DFT results

formula; symmetry; method; result
Sr₂Ca₃Pd₂; C2/m; r²SCAN; "abs(CQ) for Pd 65.8 MHz; highest-frequency Pd NQR line 19.4 MHz"
TiMoS₃; P2₁/m; r²SCAN; "abs(CQ) for Mo 4.70 MHz; highest-frequency Mo NQR line 1.40 MHz"
Ba₃Zn₂Ge₂; C2/m; r²SCAN; "abs(CQ) for Ge 49.9 MHz; highest-frequency Ge NQR line 8.09 MHz"
EuNiSi2; Cmcm; r²SCAN; "abs(CQ) for Ni 4.94 MHz; highest-frequency Ni NQR line 2.60 MHz"
Ti3NiIr2ZnAl2; Amm2; r²SCAN; "abs(CQ) for Zn 11.6 MHz; highest-frequency Zn NQR line 3.39 MHz; principal EFG component Vzz at the Al site 1.38 ×10²¹ V/m²; asymmetry parameter η of the Al EFG tensor 0.22; abs(CQ) for Al 4.88 MHz; highest-frequency Al NQR line 1.45 MHz"
Ba3CaZn2; P4/mmm; r²SCAN; "abs(CQ) for Zn 1.56 MHz; highest-frequency Zn NQR line 0.469 MHz"
Sc₂ZrPdO; P4/mmm; r²SCAN; "abs(CQ) for Zr 9.33 MHz; highest-frequency Zr NQR line 2.80 MHz; principal EFG component Vzz at the O site 0.81 ×10²¹ V/m²; asymmetry parameter η of the O EFG tensor 0.00; abs(CQ) for O 0.501 MHz; highest-frequency O NQR line 0.150 MHz"
InTaSe₂; P6̄m2; r²SCAN; "abs(CQ) for Ta 761 MHz; highest-frequency Ta NQR line 163 MHz; principal EFG component Vzz at the Se site 0.68 ×10²¹ V/m²; asymmetry parameter η of the Se EFG tensor 0.00"
CaGdNi₂Zn; Imm2; r²SCAN; "abs(CQ) for Gd 380 MHz; highest-frequency Gd NQR line 195 MHz; principal EFG component Vzz at the Ni site 4.68 ×10²¹ V/m²; asymmetry parameter η of the Ni EFG tensor 0.78; abs(CQ) for Ni 18.3 MHz; highest-frequency Ni NQR line 10.0 MHz"
C₁₂H₁₆Cl₂CuN₈; C2/c; r2SCAN+rVV10; "abs(CQ) for Cl 3.55 MHz; highest-frequency Cl NQR line 1.80 MHz"
Sc₂CoCu₂; I4/mmm; r²SCAN; "abs(CQ) for Co 3.81 MHz; highest-frequency Co NQR line 0.817 MHz; principal EFG component Vzz at the Cu site -0.10 ×10²¹ V/m²; asymmetry parameter η of the Cu EFG tensor 0.00; abs(CQ) for Cu 0.519 MHz; highest-frequency Cu NQR line 0.260 MHz"
KLuMgTe3; Cmcm; r2SCAN+rVV10; "abs(CQ) for Lu 829 MHz; highest-frequency Lu NQR line 178 MHz; principal EFG component Vzz at the Mg site -0.75 ×10²¹ V/m²; asymmetry parameter η of the Mg EFG tensor 0.46; abs(CQ) for Mg 3.60 MHz; highest-frequency Mg NQR line 1.04 MHz"
Sc₃CuAl; Cmcm; r²SCAN; "abs(CQ) for Al 0.309 MHz; highest-frequency Al NQR line 0.083 MHz"
Ti2N2F; I4/mmm; r²SCAN; "abs(CQ) for N 0.047 MHz; highest-frequency N NQR line 0.035 MHz; principal EFG component Vzz at the F site 8.19 ×10²¹ V/m²; asymmetry parameter η of the F EFG tensor 0.00"
CaZrV₂O₇; C2; r2SCAN+U; "abs(CQ) for Zr 28.7 MHz; highest-frequency Zr NQR line 8.13 MHz; principal EFG component Vzz at the V site 4.31 ×10²¹ V/m²; asymmetry parameter η of the V EFG tensor 0.85; abs(CQ) for V 5.42 MHz; highest-frequency V NQR line 1.07 MHz"
La₂Rh₄GaAs₃; P4̄m2; r²SCAN; "abs(CQ) for Ga 24.0 MHz; highest-frequency Ga NQR line 12.0 MHz"
Na₃Ca₂YbBiSb₂; Amm2; r2SCAN+rVV10; "abs(CQ) for Bi 336 MHz; highest-frequency Bi NQR line 55.9 MHz; principal EFG component Vzz at the Sb site 2.57 ×10²¹ V/m²; asymmetry parameter η of the Sb EFG tensor 0.58; abs(CQ) for Sb 33.7 MHz; highest-frequency Sb NQR line 9.56 MHz"
Ta₄Sb; I4/m; r²SCAN; "abs(CQ) for Sb 68.9 MHz; highest-frequency Sb NQR line 20.7 MHz"
SrIn₂Te₂Se₂; Cccm; r2SCAN+rVV10; "abs(CQ) for In 83.8 MHz; highest-frequency In NQR line 13.1 MHz; principal EFG component Vzz at the Te site -34.4 ×10²¹ V/m²; asymmetry parameter η of the Te EFG tensor 0.48; principal EFG component Vzz at the Se site -21.7 ×10²¹ V/m²; asymmetry parameter η of the Se EFG tensor 0.12"
CuGe₂P₃; Imm2; r²SCAN; "abs(CQ) for Ge 23.7 MHz; highest-frequency Ge NQR line 3.95 MHz"
ScGeTe₄; Cmc2₁; r2SCAN+rVV10; "abs(CQ) for Ge 26.8 MHz; highest-frequency Ge NQR line 4.46 MHz"
Ti₂Zn₂Sn; Cmmm; r²SCAN; "abs(CQ) for Zn 10.6 MHz; highest-frequency Zn NQR line 3.02 MHz; principal EFG component Vzz at the Sn site 12.8 ×10²¹ V/m²; asymmetry parameter η of the Sn EFG tensor 0.91"
scheelite RbRuO₄; -; r²SCAN; "abs(CQ) for Ru 148 MHz; highest-frequency Ru NQR line 44.3 MHz; principal EFG component Vzz at the O site 7.72 ×10²¹ V/m²; asymmetry parameter η of the O EFG tensor 0.96; abs(CQ) for O 4.78 MHz; highest-frequency O NQR line 1.27 MHz"
PdCuAl₃; P3m1; r²SCAN; "abs(CQ) for Cu 2.22 MHz; highest-frequency Cu NQR line 1.11 MHz"
CaAg₂Ge; Cmc2₁; r²SCAN; "abs(CQ) for Ge 21.8 MHz; highest-frequency Ge NQR line 3.38 MHz"
HfTaSe₄; C2/m; r2SCAN+rVV10; "abs(CQ) for Ta 1077 MHz; highest-frequency Ta NQR line 227 MHz"
Ru₂MnAl; P4/mmm; r²SCAN; "abs(CQ) for Mn 8.17 MHz; highest-frequency Mn NQR line 2.44 MHz; principal EFG component Vzz at the Al site -0.59 ×10²¹ V/m²; asymmetry parameter η of the Al EFG tensor 0.31; abs(CQ) for Al 2.08 MHz; highest-frequency Al NQR line 0.613 MHz"
Co₂PdPt₈; C2/m; r²SCAN; "abs(CQ) for Pd 20.7 MHz; highest-frequency Pd NQR line 6.20 MHz"
Sr₂Pd₃CuAl₄; P4̄m2; r²SCAN; "abs(CQ) for Cu 19.7 MHz; highest-frequency Cu NQR line 9.83 MHz"
C13H10FNO4S; Pc; r2SCAN+rVV10; "abs(CQ) for S 2.41 MHz; highest-frequency S NQR line 1.26 MHz; principal EFG component Vzz at the F site 27.4 ×10²¹ V/m²; asymmetry parameter η of the F EFG tensor 0.24"
ThH₂Po; Pmmn; r²SCAN; "abs(CQ) for H 0.034 MHz; highest-frequency H NQR line 0.025 MHz; principal EFG component Vzz at the Po site 20.6 ×10²¹ V/m²; asymmetry parameter η of the Po EFG tensor 0.11"
HfZnAl; Imma; r²SCAN; "abs(CQ) for Zn 7.53 MHz; highest-frequency Zn NQR line 2.26 MHz; principal EFG component Vzz at the Al site 1.43 ×10²¹ V/m²; asymmetry parameter η of the Al EFG tensor 0.01; abs(CQ) for Al 5.06 MHz; highest-frequency Al NQR line 1.52 MHz"